Calculated properties

P-3m1 Mg3Sb2(10-11) on R-3m GaGeTe(0001) / r2SCAN+rVV10 with HSE06 band edges / VBO (Mg3Sb2 − GaGeTe) 0.796 eV / CBO (Mg3Sb2 − GaGeTe) 0.510 eV
fluorite CaF2(110) on rhombohedral RbLaO2(10-14), coincidence cell 3 / r2SCAN+rVV10 with HSE06 band edges / VBO (CaF2 − RbLaO2) -3.27 eV / CBO (CaF2 − RbLaO2) 1.48 eV
rhombohedral Sb2Te3(0001) on orthorhombic CsS(101) / r2SCAN+rVV10 with HSE06 band edges / VBO (Sb2Te3 − CsS) 0.0359 eV / CBO (Sb2Te3 − CsS) -2.46 eV
Fm-3m KCl(100) on P3121 Te(10-10), fit 2 / r2SCAN+rVV10 with HSE06 band edges / VBO (KCl − Te) -2.68 eV / CBO (KCl − Te) 3.51 eV
rock-salt LiI(110) on orthorhombic Zn2SnO4(010) [spinel (110)], coincidence cell 2 / r2SCAN+rVV10 with HSE06 band edges / VBO (LiI − Zn2SnO4) 1.17 eV / CBO (LiI − Zn2SnO4) 3.32 eV
orthorhombic Bi2TeO6(110) on tetragonal InPS4(100) / r2SCAN+rVV10 with HSE06 band edges / VBO (Bi2TeO6 − InPS4) 0.0467 eV / CBO (Bi2TeO6 − InPS4) -0.453 eV
TiO2(110) [P42/mnm] on cubic CdS(110) / r2SCAN+rVV10 with HSE06 band edges / VBO (TiO2 − CdS) -1.98 eV / CBO (TiO2 − CdS) -0.717 eV
Fm-3m LiBr(110) on I4/mmm Bi2O2Se(103), fit 2 / r2SCAN+rVV10 with HSE06 band edges / VBO (LiBr − Bi2O2Se) -1.06 eV / CBO (LiBr − Bi2O2Se) 4.13 eV
fluorite CaF2(110) on cubic AgCl(110), coincidence cell 3 / r2SCAN+rVV10 with HSE06 band edges / VBO (CaF2 − AgCl) -4.48 eV / CBO (CaF2 − AgCl) 2.65 eV
tetragonal LaOCl(001) on orthorhombic Sb2Se3(100), coincidence cell 2 / r2SCAN+rVV10 with HSE06 band edges / VBO (LaOCl − Sb2Se3) -2.38 eV / CBO (LaOCl − Sb2Se3) 1.88 eV
cubic LiBr(100) on tetragonal CuAlSe2(110), coincidence cell 2 / r2SCAN+rVV10 with HSE06 band edges / VBO (LiBr − CuAlSe2) -2.26 eV / CBO (LiBr − CuAlSe2) 1.56 eV
P4/mbm KAlF4(001) on P63mc ZnO(10-10) / r2SCAN+rVV10 with HSE06 band edges / VBO (KAlF4 − ZnO) -2.31 eV / CBO (KAlF4 − ZnO) 4.87 eV
cubic AlAs(110) on cubic BeS(110) / r2SCAN+rVV10 with HSE06 band edges / VBO (AlAs − BeS) 1.69 eV / CBO (AlAs − BeS) -0.406 eV
hexagonal AgCoO2(0001) on hexagonal BN(0001) / r2SCAN+rVV10 with HSE06 band edges / VBO (AgCoO2 − BN) 2.83 eV / CBO (AgCoO2 − BN) 0.113 eV
P3221 SiO2(10-10) on R-3 CaSnO3(0001) / r2SCAN+rVV10 with HSE06 band edges / VBO (SiO2 − CaSnO3) -0.702 eV / CBO (SiO2 − CaSnO3) 2.36 eV
P-3m1 Ba5Ta4O15(0001) on Fm-3m CsF(100) / r2SCAN+rVV10 with HSE06 band edges / VBO (Ba5Ta4O15 − CsF) 1.65 eV / CBO (Ba5Ta4O15 − CsF) -1.35 eV
defect chalcopyrite ZnIn2Te4(100) on chalcopyrite CuInTe2(001) / r2SCAN+rVV10 with HSE06 band edges / VBO (ZnIn2Te4 − CuInTe2) -0.395 eV / CBO (ZnIn2Te4 − CuInTe2) 0.220 eV
monoclinic SrSiO3(10-1) on orthorhombic Y3TaO7(110) / r2SCAN+rVV10 with HSE06 band edges / VBO (SrSiO3 − Y3TaO7) -0.965 eV / CBO (SrSiO3 − Y3TaO7) 0.427 eV
tetragonal ScVO4(100) on zircon-type HfSiO4(100) / r2SCAN+rVV10 with HSE06 band edges / VBO (ScVO4 − HfSiO4) 0.0983 eV / CBO (ScVO4 − HfSiO4) -3.05 eV
P63mc CdSe(11-20) on Cmcm La3TaO7(110) / r2SCAN+rVV10 with HSE06 band edges / VBO (CdSe − La3TaO7) 0.595 eV / CBO (CdSe − La3TaO7) -2.88 eV
F-43m CuI(100) on R-3m CuGaO2(01-12) / r2SCAN+rVV10 with HSE06 band edges / VBO (CuI − CuGaO2) 1.22 eV / CBO (CuI − CuGaO2) 1.34 eV
cubic CdSe(110) on cubic InAs(110) / r2SCAN+rVV10 with HSE06 band edges / VBO (CdSe − InAs) -0.807 eV / CBO (CdSe − InAs) 0.293 eV
cubic ZnSe(110) on rhombohedral BaTiO3(11-20) / r2SCAN+rVV10 with HSE06 band edges / VBO (ZnSe − BaTiO3) 2.71 eV / CBO (ZnSe − BaTiO3) 1.38 eV
R-3m Sr3P2O8(0001) on R-3m Ba3P2O8(0001) / r2SCAN+rVV10 with HSE06 band edges / VBO (Sr3P2O8 − Ba3P2O8) -0.00121 eV / CBO (Sr3P2O8 − Ba3P2O8) 0.475 eV